Calculated properties

When gaseous Ru(OH) (name: hydroxoruthenium) is calculated with PBE0-D3(BJ)//ωB97X-D3(BJ) (remark: not checked against measurements), the vertical ionization energy is 7.73 eV and the adiabatic ionization energy is 7.62 eV.
When gaseous BaF2 (name: barium difluoride) is calculated with PBE0-D3(BJ)//ωB97X-D3(BJ) (remark: not checked against measurements), the vertical ionization energy is 10.60 eV, the adiabatic ionization energy is 9.98 eV, the vertical electron affinity is 0.56 eV, the adiabatic electron affinity is 0.60 eV and the anion vertical detachment energy is 0.67 eV.
We ran PBE0-D3(BJ)//ωB97X-D3(BJ) on gaseous Hf(EtCp)(NMe2)3 (name: tris(dimethylamido)(ethylcyclopentadienyl)hafnium) (remark: not checked against measurements) and found that its vertical ionization energy is 6.74 eV and its adiabatic ionization energy is 6.47 eV.
When gaseous Mo(NtBu) (name: (tert-butylimido)molybdenum) is calculated with B2GP-PLYP-D3(BJ)//ωB97X-D3(BJ) (remark: not checked against measurements; a ground state's spin is unsure; spin-contaminated), the vertical ionization energy is 6.03 eV, the adiabatic ionization energy is 6.00 eV, the vertical electron affinity is 0.27 eV and the adiabatic electron affinity is 0.62 eV.
We ran CCSD(T)//ωB97X-D3(BJ) on gaseous RuH2F2 (name: difluorodihydridoruthenium) (remark: not checked against measurements) and found that its vertical ionization energy is 10.88 eV, its adiabatic ionization energy (the cation is rearranged) is 9.05 eV, its vertical electron affinity is 1.49 eV, its adiabatic electron affinity is 1.98 eV and its anion vertical detachment energy is 2.46 eV.
We ran B2GP-PLYP-D3(BJ)//ωB97X-D3(BJ) on gaseous SbH2(NHMe) (name: dihydrido(methylamido)antimony) (remark: not checked against measurements) and found that its vertical ionization energy is 8.88 eV and its adiabatic ionization energy is 8.06 eV.
We ran CCSD(T)//ωB97X-D3(BJ) on gaseous InClBr2 (name: dibromochloroindium) (remark: not checked against measurements) and found that its vertical ionization energy is 11.01 eV, its adiabatic ionization energy is 10.41 eV, its vertical electron affinity is 1.20 eV, its adiabatic electron affinity is 2.42 eV and its anion vertical detachment energy is 3.38 eV.
When gaseous Si(SiH3)Cl (name: chloro(silyl)silicon) is calculated with r²SCAN-D4//ωB97X-D3(BJ) (remark: this method's mean absolute error is over its lab check's limit), the vertical ionization energy is 8.36 eV.
We ran r²SCAN-D4//ωB97X-D3(BJ) on gaseous GaMe3(NMe3) (name: trimethyl(trimethylamine)gallium) (remark: not checked against measurements) and found that its vertical ionization energy is 8.32 eV and its adiabatic ionization energy is 7.43 eV.
We ran B2GP-PLYP-D3(BJ)//ωB97X-D3(BJ) on gaseous LaH(vinyl)2 (name: hydridodivinyllanthanum) (remark: not checked against measurements) and found that its vertical ionization energy is 8.26 eV, its adiabatic ionization energy (the cation is rearranged) is 4.94 eV, its vertical electron affinity is 0.43 eV, its adiabatic electron affinity is 0.55 eV and its anion vertical detachment energy is 0.63 eV.
When gaseous GeH3(SiMe3) (name: (trimethylsilyl)germane) is calculated with ωB97M-V//ωB97X-D3(BJ), the vertical ionization energy is 9.44 eV.
We ran ωB97M-V//ωB97X-D3(BJ) on gaseous SiH2(NHtBu)2 (name: bis(tert-butylamino)silane (BTBAS)) (remark: not checked against measurements) and found that its vertical ionization energy is 8.42 eV and its adiabatic ionization energy is 7.97 eV.
When gaseous SiCl(OH) (name: chloro(hydroxo)silicon) is calculated with ωB97M-V//ωB97X-D3(BJ) (remark: not checked against measurements), the vertical ionization energy is 10.12 eV, the adiabatic ionization energy is 9.44 eV, the vertical electron affinity is 0.03 eV, the adiabatic electron affinity is 0.32 eV and the anion vertical detachment energy is 0.57 eV.
We ran B2GP-PLYP-D3(BJ)//ωB97X-D3(BJ) on gaseous IrCl3Br (name: bromotrichloroiridium) (remark: not checked against measurements; a ground state's spin is unsure) and found that its vertical ionization energy is 10.15 eV, its adiabatic ionization energy is 8.90 eV, its vertical electron affinity is 4.22 eV and its adiabatic electron affinity is 4.44 eV.
When gaseous SiCl3(NCO) (name: trichloro(isocyanato)silane) is calculated with ωB97M-V//ωB97X-D3(BJ) (remark: not checked against measurements), the vertical ionization energy is 11.60 eV, the adiabatic ionization energy is 11.15 eV, the adiabatic electron affinity is 0.66 eV and the anion vertical detachment energy is 2.87 eV.
When gaseous GeMeBr3 (name: tribromo(methyl)germane) is calculated with r²SCAN-D4//ωB97X-D3(BJ) (remark: not checked against measurements), the vertical ionization energy is 9.89 eV, the adiabatic ionization energy is 9.72 eV, the vertical electron affinity is 0.44 eV, the adiabatic electron affinity is 1.74 eV and the anion vertical detachment energy is 3.02 eV.
We ran PBE0-D3(BJ)//ωB97X-D3(BJ) on gaseous Ni(CO)2 (name: dicarbonylnickel) (remark: not checked against measurements; the double hybrid and the other functionals disagree) and found that its vertical ionization energy is 7.87 eV, its vertical electron affinity is 0.47 eV, its adiabatic electron affinity is 0.67 eV and its anion vertical detachment energy is 0.83 eV.
We ran ωB97M-V//ωB97X-D3(BJ) on gaseous PtOCl2 (name: dichlorooxoplatinum) (remark: not checked against measurements; a ground state's spin is unsure; spin-contaminated; lacks the spin-orbit correction) and found that its vertical ionization energy is 10.65 eV.
We ran r²SCAN-D4//ωB97X-D3(BJ) on gaseous GaCl2(NSi2H6) (name: dichloro(disilylamido)gallium) (remark: this method's mean absolute error is over its lab check's limit) and found that its vertical ionization energy is 9.63 eV.
When gaseous SiF3(OSiMe3) (name: trifluoro(trimethylsiloxy)silane) is calculated with PBE0-D3(BJ)//ωB97X-D3(BJ) (remark: not checked against measurements), the vertical ionization energy is 10.58 eV and the adiabatic ionization energy is 9.62 eV.
We ran PBE0-D3(BJ)//ωB97X-D3(BJ) on gaseous ZnBr2 (name: zinc dibromide) and found that its vertical ionization energy is 10.41 eV.
When gaseous Nb(NtBu) (name: (tert-butylimido)niobium) is calculated with CCSD(T)//ωB97X-D3(BJ) (remark: not checked against measurements), the vertical ionization energy is 6.46 eV and the adiabatic ionization energy is 6.47 eV.
When gaseous YH(NHMe)2 (name: hydridobis(methylamido)yttrium) is calculated with B2GP-PLYP-D3(BJ)//ωB97X-D3(BJ) (remark: not checked against measurements), the vertical ionization energy is 8.31 eV, the adiabatic ionization energy is 7.65 eV, the adiabatic electron affinity is 0.40 eV and the anion vertical detachment energy is 0.67 eV.
We ran B2GP-PLYP-D3(BJ)//ωB97X-D3(BJ) on gaseous Ti(SH)3 (name: tris(sulfanyl)titanium) (remark: not checked against measurements) and found that its vertical ionization energy is 7.75 eV, its adiabatic ionization energy is 7.43 eV, its vertical electron affinity is 1.26 eV, its adiabatic electron affinity is 1.73 eV and its anion vertical detachment energy is 2.06 eV.